Calculated properties

With PBEsol, we obtain for W substituting for Mo at the tetragonal MoSi2(110)/Ti-terminated TiN(111) coincidence interface (one impurity atom per 0.71 nm², near-coincidence match of 4:9 surface cells, in-plane rotation 0.1°, misfit accommodated by straining TiN 0.9% and 0.6%) (remark: not checked against measurements; an idealized interface, with no sites tried inside the TiN) a segregation energy from a substitutional site in bulk MoSi2 (negative if bound) (most stable site) of -0.05 eV.